Simulation summary

r²SCAN+D4 run on BrCuINa (P3m1) finished: CBM effective mass = 0.25 mₑ
TM run on Cd2GeN4Si (I-4), superlattice with a 3 + 3 repeat finished: CBM effective mass = 0.21 mₑ
DFT (r2SCAN) run on AuGaHf (F-43m) finished: CBM effective mass = 0.42 mₑ
DFT (PBEsol) run on BaMg2O8Sr (C2), superlattice with a 1 + 1 repeat finished: CBM effective mass = 1.82 mₑ
DFT-LDA run on CsRbKCu3AsP (R3m), 2 + 2 superlattice (remark: doubtful) finished: CBM effective mass = 0.55 mₑ
DFT (PBEsol) run on HfZrO4 (HZO) (P21), superlattice with a 4 + 4 repeat (remark: doubtful) finished: CBM effective mass = 1.29 mₑ
rev-vdW-DF2 run on Ge2SSe3Sn2 (Pm), superlattice with a 2 + 2 repeat finished: CBM effective mass = 0.28 mₑ
MGGAC run on ClH2I3LuY (P3m1), superlattice with a 2 + 2 repeat finished: CBM effective mass = 2.06 mₑ
DFT (r2SCAN) run on B2C2LiNa (P-6m2), superlattice with a 4 + 4 repeat finished: CBM effective mass = 0.36 mₑ
TASK run on AlGaN4Sc2 (Pm), superlattice with a 2 + 2 repeat finished: CBM effective mass = 0.37 mₑ
r²SCAN+D3(BJ) run on CdI2-type hafnium disulfide finished: CBM effective mass = 0.61 mₑ
HSE06+D3 run on H2In2SSe (Pm), superlattice with a 2 + 2 repeat finished: CBM effective mass = 0.29 mₑ
WC run on Ca2GeSiN4 (I-4) finished: CBM effective mass = 0.36 mₑ
DFT (PBEsol) run on rutile tin dioxide finished: CBM effective mass = 0.18 mₑ; vs measured: electron mass = 0.3 m_e (density-of-states)
MS-B86bl run on CaMgN3Ta (C2) finished: CBM effective mass = 0.57 mₑ
DFT (PBEsol) run on Al2AsGaInPSb2 (P1), superlattice with a 2 + 2 repeat (remark: doubtful) finished: CBM effective mass = 0.07 mₑ
DFT (PBEsol) run on AgAlCl3I (P1) finished: CBM effective mass = 0.41 mₑ
r²SCAN+D3(BJ) run on AlBaHSn (P3m1) finished: CBM effective mass = 0.36 mₑ
DFT (PBEsol) run on RbAgC2 (P42/mmc) finished: CBM effective mass = 0.40 mₑ
DFT (r2SCAN) run on CaCl3Na (R3c) finished: CBM effective mass = 0.43 mₑ
N12 run on Ba2GaNbO6 (Fm-3m) (remark: doubtful) finished: CBM effective mass = 1.71 mₑ
DFT (r2SCAN) run on wurtzite magnesium sulfide (P63mc) finished: CBM effective mass = 0.28 mₑ
MS1 run on PNCl2 (phosphonitrilic chloride) (Cmc21) finished: CBM effective mass = 1.73 mₑ
DFT-LDA run on MgS2Zn (P3m1), superlattice with a 1 + 1 repeat finished: CBM effective mass = 0.19 mₑ